Q: What does DFT-PBEsol give for interstitial O at the asymmetric 35.4° grain boundary (1 -4 1)/(-11 -4 5) (Σ27) in bcc Mo (site ranked 2 of 87 from the most stable by a learned potential, 0.79 solute atoms per nm²) (remark: not checked against measurements; the solute changed the boundary's structure)?
A: The segregation energy from its most stable site in bulk Mo (negative if bound) is -2.46 eV.